Simulation summary

DFT-LDA gives a SrTiO$_3$-based perovskite alloy with 2 La on the Sr sublattice and 2 Al on the Ti sublattice per 8 formula units (one quasi-random cell, stress-free, space group Amm2, pseudocubic axes a ≤ b ≤ c) (remark: the same calculation in r2SCAN+rVV10 missed its lab check; functionals disagree on whether it's polar; omits the quantum motion that keeps real SrTiO3 non-polar) a soft phonon frequency for polarization along a of 79 1/cm, a soft phonon frequency for polarization along b of 103 1/cm, an ω$_{soft}$ (E ∥ c) of 103 1/cm, an a-axis soft-mode contribution normalized to the a-axis ionic dielectric constant of 0.77, a soft-mode share of the b-axis lattice permittivity of 0.13 and a fractional soft-mode contribution to ε$_{ion}$ along c of 0.13.
r2SCAN+rVV10 predicts that BaZrO$_3$ with the perovskite structure ((001) film, -1% epitaxial strain, I4/mcm structure, pseudocubic cell with a ≤ b) (remark: this method missed its lab check; r2SCAN+rVV10 missed a lab check of how strain shifts anatase's soft mode) has a soft phonon frequency for polarization along a of 125 1/cm, a soft phonon frequency for polarization along b of 125 1/cm, an ω$_{soft}$ (E ∥ c) of 126 1/cm, an a-axis soft-mode contribution normalized to the a-axis ionic dielectric constant of 0.41, a soft-mode share of the b-axis lattice permittivity of 0.41 and a fractional soft-mode contribution to ε$_{ion}$ along c of 0.48.
DFT (PBEsol) gives a rutile TiO$_2$ supercell (8 formula units) with 2 Sc and 2 Ta substituting for Ti atoms (lowest arrangement found, stress-free, space group Ima2, the ideal rutile cell's axes a ≤ b) (remark: the same calculation in r2SCAN+rVV10 missed its lab check; functionals disagree on whether it's polar; the cell is polar, so this may be a frozen ferroelectric's response; undoped rutile TiO2 comes out much too soft) a soft phonon frequency for polarization along a of 108 1/cm, a soft phonon frequency for polarization along b of 108 1/cm, an ω$_{soft}$ (E ∥ c) of 36 1/cm, an a-axis soft-mode contribution normalized to the a-axis ionic dielectric constant of 0.10, a soft-mode share of the b-axis lattice permittivity of 0.10 and a fractional soft-mode contribution to ε$_{ion}$ along c of 0.93.
DFT-LDA gives the rutile polymorph of TiO$_2$ ((110) film at -1% biaxial strain, space group Cmmm, the ideal rutile cell's axes a ≤ b) (remark: the same calculation in r2SCAN+rVV10 missed its lab check; its symmetry isn't settled; r2SCAN+rVV10 missed a lab check of how strain shifts anatase's soft mode; undoped rutile TiO2 comes out much too soft) a soft phonon frequency for polarization along a of 101 1/cm, a soft phonon frequency for polarization along b of 101 1/cm, an ω$_{soft}$ (E ∥ c) of 98 1/cm, an a-axis soft-mode contribution normalized to the a-axis ionic dielectric constant of 0.77, a soft-mode share of the b-axis lattice permittivity of 0.77 and a fractional soft-mode contribution to ε$_{ion}$ along c of 0.35.
DFT-LDA predicts that Ba-doped rock-salt MgO (4 Ba replacing Mg in 16 formula units) (stress-free P1 structure, one SQS configuration, axes of the pseudocubic cell with a ≤ b ≤ c) (remark: the same calculation in r2SCAN+rVV10 missed its lab check; the rock-salt cell is probably only metastable; the rock-salt cell is partly reconstructed) has a soft phonon frequency for polarization along a of 66 1/cm, a soft phonon frequency for polarization along b of 131 1/cm, an ω$_{soft}$ (E ∥ c) of 46 1/cm, an a-axis soft-mode contribution normalized to the a-axis ionic dielectric constant of 0.24, a soft-mode share of the b-axis lattice permittivity of 0.11 and a fractional soft-mode contribution to ε$_{ion}$ along c of 0.20.
DFT (PBEsol) gives anatase TiO$_2$ co-doped with 1 In and 1 P on Ti sites per 8 formula units (lowest-energy ordering found, mechanically free, monoclinic Cm, ideal anatase axes chosen so that a ≤ b) (remark: the same calculation in r2SCAN+rVV10 missed its lab check; the cell is polar, so this may be a frozen ferroelectric's response) a soft phonon frequency for polarization along a of 164 1/cm, a soft phonon frequency for polarization along b of 226 1/cm, an ω$_{soft}$ (E ∥ c) of 221 1/cm, an a-axis soft-mode contribution normalized to the a-axis ionic dielectric constant of 0.21, a soft-mode share of the b-axis lattice permittivity of 0.10 and a fractional soft-mode contribution to ε$_{ion}$ along c of 0.15.
DFT (PBEsol) predicts that the Ruddlesden-Popper form of Ba$_2$HfO$_4$ ((001) film, +2% epitaxial strain, P42/ncm phase, ideal RP cell axes, a ≤ b) (remark: the same calculation in r2SCAN+rVV10 missed its lab check; functionals give different space groups; r2SCAN+rVV10 missed a lab check of how strain shifts anatase's soft mode) has a soft phonon frequency for polarization along a of 87 1/cm, a soft phonon frequency for polarization along b of 87 1/cm, an ω$_{soft}$ (E ∥ c) of 138 1/cm, an a-axis soft-mode contribution normalized to the a-axis ionic dielectric constant of 0.64, a soft-mode share of the b-axis lattice permittivity of 0.64 and a fractional soft-mode contribution to ε$_{ion}$ along c of 0.38.
DFT (PBEsol) predicts that SrTiO$_3$ with the perovskite structure (film orientation: (110), in-plane lattice: clamped to SrMoO$_3$, space group: P1, axes: pseudocubic with a ≤ b) (remark: the same calculation in r2SCAN+rVV10 missed its lab check; the cell is polar, so this may be a frozen ferroelectric's response; r2SCAN+rVV10 missed a lab check of how strain shifts anatase's soft mode; omits the quantum motion that keeps real SrTiO3 non-polar) has a soft phonon frequency for polarization along a of 99 1/cm, a soft phonon frequency for polarization along b of 99 1/cm, an ω$_{soft}$ (E ∥ c) of 46 1/cm, an a-axis soft-mode contribution normalized to the a-axis ionic dielectric constant of 0.18, a soft-mode share of the b-axis lattice permittivity of 0.13 and a fractional soft-mode contribution to ε$_{ion}$ along c of 0.32.
r2SCAN+rVV10 gives anatase TiO2 with 1 Dy for Ti and 1 interstitial H in 8 formula units (lowest arrangement found, stress-free, space group P1, the ideal anatase cell's axes a ≤ b) (remark: this method missed its lab check; the cell is polar, so this may be a frozen ferroelectric's response) a soft phonon frequency for polarization along a of 261 1/cm, a soft phonon frequency for polarization along b of 55 1/cm, an ω$_{soft}$ (E ∥ c) of 351 1/cm, an a-axis soft-mode contribution normalized to the a-axis ionic dielectric constant of 0.12, a soft-mode share of the b-axis lattice permittivity of 0.23 and a fractional soft-mode contribution to ε$_{ion}$ along c of 0.42.
DFT (PBEsol) gives a superlattice built from repeated rutile TiO$_2$/SiO$_2$ (100) bilayers (2 and 2 cation planes in turn, stress-free, space group Pmn21, the ideal rutile cell's axes) (remark: the same calculation in r2SCAN+rVV10 missed its lab check; undoped rutile TiO2 comes out much too soft) a soft phonon frequency for polarization along a of 290 1/cm, a soft phonon frequency for polarization along b of 258 1/cm, an ω$_{soft}$ (E ∥ c) of 135 1/cm, an a-axis soft-mode contribution normalized to the a-axis ionic dielectric constant of 0.54, a soft-mode share of the b-axis lattice permittivity of 0.46 and a fractional soft-mode contribution to ε$_{ion}$ along c of 0.71.
DFT-LDA gives anatase TiO2 with 2 Sc for Ti and 2 interstitial Li in 8 formula units (lowest arrangement found, stress-free, space group C2/m, the ideal anatase cell's axes a ≤ b) (remark: the same calculation in r2SCAN+rVV10 missed its lab check; functionals give different space groups) a soft phonon frequency for polarization along a of 81 1/cm, a soft phonon frequency for polarization along b of 103 1/cm, an ω$_{soft}$ (E ∥ c) of 355 1/cm, an a-axis soft-mode contribution normalized to the a-axis ionic dielectric constant of 0.11, a soft-mode share of the b-axis lattice permittivity of 0.83 and a fractional soft-mode contribution to ε$_{ion}$ along c of 0.35.
DFT-LDA predicts that perovskite SrHfO$_3$ with 1 Y_Hf and 1 Ta_Hf substitutions in 8 formula units (most stable configuration found, fully relaxed, P$\bar{1}$ symmetry, pseudocubic a ≤ b ≤ c) (remark: the same calculation in r2SCAN+rVV10 missed its lab check) has a soft phonon frequency for polarization along a of 128 1/cm, a soft phonon frequency for polarization along b of 191 1/cm, an ω$_{soft}$ (E ∥ c) of 210 1/cm, an a-axis soft-mode contribution normalized to the a-axis ionic dielectric constant of 0.17, a soft-mode share of the b-axis lattice permittivity of 0.14 and a fractional soft-mode contribution to ε$_{ion}$ along c of 0.19.
r2SCAN+rVV10 gives rutile TiO$_2$ with 2 Ga_Ti and 1 V_O per 8-f.u. cell (most stable configuration found, (101)-oriented film pseudomorphic on SnO$_2$, P1 symmetry, axes of the ideal rutile cell) (remark: this method missed its lab check; for one orientation of the dopants; the cell is polar, so this may be a frozen ferroelectric's response; r2SCAN+rVV10 missed a lab check of how strain shifts anatase's soft mode; undoped rutile TiO2 comes out much too soft) a soft phonon frequency for polarization along a of 59 1/cm, a soft phonon frequency for polarization along b of 59 1/cm, an ω$_{soft}$ (E ∥ c) of 110 1/cm, an a-axis soft-mode contribution normalized to the a-axis ionic dielectric constant of 0.55, a soft-mode share of the b-axis lattice permittivity of 0.35 and a fractional soft-mode contribution to ε$_{ion}$ along c of 0.39.
DFT-LDA predicts that SrSnO$_3$ with the perovskite structure (coherent (110) layer, biaxial misfit strain u$_m$ = +2%, Pnma phase, pseudo-cubic axes ordered a ≤ b) (remark: the same calculation in r2SCAN+rVV10 missed its lab check; r2SCAN+rVV10 missed a lab check of how strain shifts anatase's soft mode) has a soft phonon frequency for polarization along a of 155 1/cm, a soft phonon frequency for polarization along b of 155 1/cm, an ω$_{soft}$ (E ∥ c) of 120 1/cm, an a-axis soft-mode contribution normalized to the a-axis ionic dielectric constant of 0.13, a soft-mode share of the b-axis lattice permittivity of 0.13 and a fractional soft-mode contribution to ε$_{ion}$ along c of 0.11.
DFT-LDA predicts that KNbO$_3$ with the perovskite structure (biaxially strained (001) film, ε = +3%, Amm2 structure, pseudocubic axes a$_{pc}$ ≤ b$_{pc}$) (remark: the same calculation in r2SCAN+rVV10 missed its lab check; the cell is polar, so this may be a frozen ferroelectric's response; r2SCAN+rVV10 missed a lab check of how strain shifts anatase's soft mode) has a soft phonon frequency for polarization along a of 160 1/cm, a soft phonon frequency for polarization along b of 160 1/cm, an ω$_{soft}$ (E ∥ c) of 212 1/cm, an a-axis soft-mode contribution normalized to the a-axis ionic dielectric constant of 0.10, a soft-mode share of the b-axis lattice permittivity of 0.10 and a fractional soft-mode contribution to ε$_{ion}$ along c of 0.90.
DFT-LDA gives anatase TiO2 with 1 Hf for Ti in 8 formula units ((001) film at -2% biaxial strain, space group P-4, the ideal anatase cell's axes a ≤ b) (remark: the same calculation in r2SCAN+rVV10 missed its lab check; r2SCAN+rVV10 missed a lab check of how strain shifts anatase's soft mode) a soft phonon frequency for polarization along a of 255 1/cm, a soft phonon frequency for polarization along b of 255 1/cm, an ω$_{soft}$ (E ∥ c) of 302 1/cm, an a-axis soft-mode contribution normalized to the a-axis ionic dielectric constant of 0.51, a soft-mode share of the b-axis lattice permittivity of 0.51 and a fractional soft-mode contribution to ε$_{ion}$ along c of 0.34.
DFT (PBEsol) gives CdTiO$_3$ with the perovskite structure (stress-free, space group Pna21, pseudocubic axes a ≤ b ≤ c) (remark: the same calculation in r2SCAN+rVV10 missed its lab check; the cell is polar, so this may be a frozen ferroelectric's response) a soft phonon frequency for polarization along a of 83 1/cm, a soft phonon frequency for polarization along b of 83 1/cm, an ω$_{soft}$ (E ∥ c) of 102 1/cm, an a-axis soft-mode contribution normalized to the a-axis ionic dielectric constant of 0.14, a soft-mode share of the b-axis lattice permittivity of 0.14 and a fractional soft-mode contribution to ε$_{ion}$ along c of 0.25.
r2SCAN+rVV10 gives an anatase cell of 8 TiO$_2$ units in which aluminum replaces 2 of the titanium atoms and 1 oxygen atom is missing (space group P$\bar{1}$, single quasi-random configuration, relaxed stress-free cell, referred to ideal anatase axes with a ≤ b) (remark: this method missed its lab check; the anatase cell is partly reconstructed) a soft phonon frequency for polarization along a of 368 1/cm, a soft phonon frequency for polarization along b of 87 1/cm, an ω$_{soft}$ (E ∥ c) of 87 1/cm, an a-axis soft-mode contribution normalized to the a-axis ionic dielectric constant of 0.15, a soft-mode share of the b-axis lattice permittivity of 0.15 and a fractional soft-mode contribution to ε$_{ion}$ along c of 0.12.
r2SCAN+rVV10 predicts that rutile TiO$_2$ with 1 Zn_Ti and 1 V_O per 12-f.u. cell (most favorable arrangement found, cell and ions relaxed, space group Pm, axes referred to ideal rutile, a ≤ b) (remark: this method missed its lab check; the cell is polar, so this may be a frozen ferroelectric's response; undoped rutile TiO2 comes out much too soft) has a soft phonon frequency for polarization along a of 78 1/cm, a soft phonon frequency for polarization along b of 78 1/cm, an ω$_{soft}$ (E ∥ c) of 40 1/cm, an a-axis soft-mode contribution normalized to the a-axis ionic dielectric constant of 0.15, a soft-mode share of the b-axis lattice permittivity of 0.15 and a fractional soft-mode contribution to ε$_{ion}$ along c of 0.29.
DFT (PBEsol) gives a rutile TiO$_2$ supercell (8 formula units) with 3 Hf substituting for Ti (single SQS, zero stress, space group Imm2, ideal rutile axes with a ≤ b) (remark: the same calculation in r2SCAN+rVV10 missed its lab check; the cell is polar, so this may be a frozen ferroelectric's response; undoped rutile TiO2 comes out much too soft) a soft phonon frequency for polarization along a of 157 1/cm, a soft phonon frequency for polarization along b of 157 1/cm, an ω$_{soft}$ (E ∥ c) of 93 1/cm, an a-axis soft-mode contribution normalized to the a-axis ionic dielectric constant of 0.60, a soft-mode share of the b-axis lattice permittivity of 0.60 and a fractional soft-mode contribution to ε$_{ion}$ along c of 0.19.
r2SCAN+rVV10 gives anatase TiO$_2$ co-doped with 1 Lu on Ti and 1 F on O sites per 8 formula units (lowest arrangement found, stress-free, space group Cmm2, the ideal anatase cell's axes a ≤ b) (remark: this method missed its lab check; the cell is polar, so this may be a frozen ferroelectric's response) a soft phonon frequency for polarization along a of 253 1/cm, a soft phonon frequency for polarization along b of 51 1/cm, an ω$_{soft}$ (E ∥ c) of 353 1/cm, an a-axis soft-mode contribution normalized to the a-axis ionic dielectric constant of 0.28, a soft-mode share of the b-axis lattice permittivity of 0.25 and a fractional soft-mode contribution to ε$_{ion}$ along c of 0.54.
DFT-LDA gives SrTiO$_3$ with the perovskite structure ((110) film at +0.5% biaxial strain, space group Cc, pseudocubic axes a ≤ b) (remark: the same calculation in r2SCAN+rVV10 missed its lab check; functionals disagree on how polar it is; the cell is polar, so this may be a frozen ferroelectric's response; its symmetry isn't settled; r2SCAN+rVV10 missed a lab check of how strain shifts anatase's soft mode; omits the quantum motion that keeps real SrTiO3 non-polar) a soft phonon frequency for polarization along a of 19 1/cm, a soft phonon frequency for polarization along b of 19 1/cm, an ω$_{soft}$ (E ∥ c) of 19 1/cm, an a-axis soft-mode contribution normalized to the a-axis ionic dielectric constant of 0.60, a soft-mode share of the b-axis lattice permittivity of 0.58 and a fractional soft-mode contribution to ε$_{ion}$ along c of 0.80.
DFT-LDA predicts that an anatase cell of 16 TiO$_2$ units in which gallium replaces 2 of the titanium atoms and 1 oxygen atom is missing (lowest-energy arrangement identified, zero stress, space group P2/m, ideal anatase cell setting with a ≤ b) (remark: the same calculation in r2SCAN+rVV10 missed its lab check; its symmetry isn't settled) has a soft phonon frequency for polarization along a of 266 1/cm, a soft phonon frequency for polarization along b of 241 1/cm, an ω$_{soft}$ (E ∥ c) of 340 1/cm, an a-axis soft-mode contribution normalized to the a-axis ionic dielectric constant of 0.41, a soft-mode share of the b-axis lattice permittivity of 0.27 and a fractional soft-mode contribution to ε$_{ion}$ along c of 0.44.
DFT-LDA gives an anatase cell of 12 TiO$_2$ units in which barium replaces 1 of the titanium atoms and 1 oxygen atom is missing (lowest-energy configuration found, zero stress, space group P1, axes of the ideal anatase cell with a ≤ b) (remark: the same calculation in r2SCAN+rVV10 missed its lab check; the anatase cell is partly reconstructed; the cell is polar, so this may be a frozen ferroelectric's response) a soft phonon frequency for polarization along a of 228 1/cm, a soft phonon frequency for polarization along b of 46 1/cm, an ω$_{soft}$ (E ∥ c) of 251 1/cm, an a-axis soft-mode contribution normalized to the a-axis ionic dielectric constant of 0.12, a soft-mode share of the b-axis lattice permittivity of 0.14 and a fractional soft-mode contribution to ε$_{ion}$ along c of 0.15.